{"compound": "Cd3ZnSe2Te2", "space_group": "Cmm2, No. 35", "method": "PBEsol", "compression modulus [GPa]": 49}
{"compound": "Ru3RhAl4", "space_group": "Im-3m, No. 229", "method": "PET-MAD-S 1.6 (machine-learned potential)", "compression modulus [GPa]": 200}
{"compound": "Ag12AlSiSb2", "space_group": "Fmm2, No. 42", "method": "PET-MAD-S 1.6 (machine-learned potential)", "compression modulus [GPa]": 89}
{"compound": "ordered ReSi0.5Ge0.5", "space_group": "P2_1, No. 4", "method": "PET-OMAD-S (machine-learned potential)", "compression modulus [GPa]": 237}
{"compound": "Pt3Pd2", "space_group": "C2/m, No. 12", "method": "EAM (force field)", "compression modulus [GPa]": 279}
{"compound": "CaHfIrZn", "space_group": "F-43m, No. 216", "method": "PBEsol", "compression modulus [GPa]": 119}
{"compound": "CaCdSn2O6", "space_group": "R3, No. 146", "method": "SevenNet-0 (machine-learned potential)", "compression modulus [GPa]": 128}
{"compound": "Sc2AlInO6", "space_group": "Cm, No. 8", "method": "MACE-MPA-0 (machine-learned potential)", "compression modulus [GPa]": 79}
{"compound": "In2PBr", "space_group": "Pmn21", "method": "LDA", "compression modulus [GPa]": 21}
{"compound": "Sn (tin)", "space_group": "I4/mmm, No. 139", "method": "PBEsol", "compression modulus [GPa]": 33, "lab value": "Sn (I41/amd): bulk modulus 53 GPa"}
{"compound": "ordered Ta0.5Nb0.5N", "space_group": "P-6m2, No. 187", "method": "PET-OMat-S (machine-learned potential)", "compression modulus [GPa]": 332}
{"compound": "L10 PdNi", "method": "MACE-MPA-0 (machine-learned potential)", "compression modulus [GPa]": 175}